Computed values

Crystal	Space group	Functional	Result
LaPdPt2Ga2	Cmmm	r2SCAN	hyperbolic window width 0.00 eV; average interband ε₂ between 800 and 2500 nm 29
ReCrRbO6	C2, no. 5	r2SCAN+U shifted to the HSE06 gap	refractive index at 589 nm at 13° to the c axis 2.01; real part of the refractive index for E ∥ b at 589 nm 2.45; principal refractive index at 589 nm (15° from a) 2.45